DFT results

With r2SCAN+rVV10, we obtain for the reaction TiCl4 → TiCl3* + Cl* at a full inhibitor layer of butanethiol (bound by BuSH → C4H9S* + ½ H2; 5.7 per nm²), less one molecule per cell, on clean ruthenium (0001) surface (1.57 nm² surface unit cell) (remark: the inhibitors move aside, over an unknown barrier) a d(Ti–Cl) of the reacting pair at the TS of 3.18 Å, a d(Ti–Ru) of the reacting pair at the TS of 2.93 Å and a d(Cl–Ru) of the reacting pair at the TS of 2.39 Å. Calculations on the reaction TiCl4 → TiCl3* + Cl* at a full inhibitor layer of bis(dimethylamino)dimethylsilane (bound by SiMe2(NMe2)2 → SiC4H12N* + C2H6N*; 1.1 per nm²) on clean (100)-oriented TiN surface (1.78 nm² surface unit cell) with r2SCAN+rVV10 yield a TS Ti···Cl distance, shorter reacting contact of 2.78 Å, a reacting Ti-Cl distance at the transition state (longer of two) of 3.17 Å and a d(Ti–Ti) of the reacting atoms at the TS of 3.09 Å.